| formula | space group | system | method | remark | result | lab value |
|---|---|---|---|---|---|---|
| TaPd5Zn4 | P4/mmm | - | DFT-LDA | - | average volume per atom 13.6 Å^3/atom | - |
| NaAgTlPO4 | I-4 | - | r2SCAN meta-GGA | - | directionally averaged hole effective mass (harmonic mean) 2.036 mₑ | - |
| ditantalum silicide | I4/mcm | -0.8% uniaxial deformation along [100] | HSE06 hybrid DFT | - | calculated E_gap 0.00 eV | unstrained Ta2Si (I4/mcm): band gap 0 eV (metallic, no gap) |
| LaWO4 | Cmmm | - | MACE-MPA-0 (machine-learned potential) | - | average volume per atom 15.0 Å^3/atom | - |
| FeCo2Pt4Ni | P2/m | -1% biaxial strain in the (100) plane | DFT (PBEsol) | - | longest Ni–neighbour distance in the first coordination sphere 2.648 Å; (100) out-of-plane strain 0.983 % | - |
| zinc-blende CdS | F-43m | +2% uniaxial strain along [110] | DFT (PBEsol) | - | electron effective mass m* 0.11 mₑ | unstrained CdS (P63mc): electron mass 0.2 m_e (at Γ) |
| Sr2PtAl | R3m | - | TPSS | - | density of states within about 0.2 eV of the Fermi energy 0.817 states/eV per atom; mean Fermi velocity ⟨v_F⟩ 4.188 10⁵ m/s | - |
| LiAg6Al | P4/mmm | - | r2SCAN meta-GGA | - | average volume per atom 16.6 Å^3/atom | - |
| ordered NiVSi1.5Ge0.5 | P4mm | - | WC | - | formation energy per atom -0.27 eV per atom | - |
| C24H10F24N10Ir2 | P-1 | - | HSE06 hybrid DFT | doubtful | electron effective mass m* 4.55 mₑ | - |
| Hf3Sn | Pm-3m | - | DFT-LDA | - | reflectance at 589 nm 53.88 %; refractive index n (λ = 589 nm) 2.888; absorption index k at 589 nm 3.152; refractive index n (λ = 193 nm) 1.469; absorption index k at 193 nm 2.789 | - |
| Au6Si | R-3m | - | HSE06 hybrid DFT | - | formation energy per atom 0.13 eV per atom | - |
| KrF3 | P21/c | at 0.5 GPa | HSE06+D3(BJ) | - | average volume per atom 16.8 Å^3/atom | - |
| AuAg4Zn4 | I4/mmm | - | MACE-MPA-0 (machine-learned potential) | doubtful: it relaxed to a cell whose proportions differ from the given one's by over 8% | bulk modulus 87 GPa | - |
| ScTi3N4 | P6_3/mmc | - | GFN1-xTB (tight binding) | - | elastic stiffness constant C44 70.46 GPa; Poisson's ratio ν_H in the Hill approximation 0.301; longitudinal sound velocity v_l (polycrystalline) 7.099 km s⁻¹; transverse sound velocity v_t of the polycrystalline aggregate 3.790 km s⁻¹; θ_D from elastic constants 591.4 K | - |
| ordered Zr2PtZn0.75Hg0.25 | Immm | +1.5% isotropic strain within the (001) plane | DFT (PBEsol) | - | average volume per atom 18.2 Å^3/atom | - |
| Ti8Fe3Ag | P4/mmm | - | DFT (PBEsol) | - | density of states within about 0.4 eV of the Fermi energy 0.984 states/eV per atom | - |
| Al5N3As2 | C2 | - | r²SCAN+D3(BJ)-ATM+SOC | - | formation energy per atom -0.96 eV per atom | - |
| CH7P7O4 | Pc | +1% isotropic strain within the (100) plane | rVV10 | - | electron effective mass m* 2.44 mₑ | - |
| C10H16N2O3Te4 | C2/c | - | SCAN+rVV10 | - | formation energy per atom -0.06 eV per atom | - |
| ordered Ga0.75Al0.25Te0.25Se0.75 | P3m1 | pressurized to 4 GPa | r2SCAN meta-GGA | - | calculated lowest direct band-gap energy E_dir 1.131 eV | - |
| Pb2FeNbO6 | Fm-3m | - | MS0 | not the ground state | net magnetization 0.10 μB per atom | - |
| Mo4ZrN4 | I4/m | - | DFT (PBEsol) | - | average volume per atom 10.9 Å^3/atom | - |
| KCdCrBr6 | P312 | +0.5% biaxial strain in the (0001) plane | DFT (PBEsol) | - | net magnetization 0.33 μB per atom | - |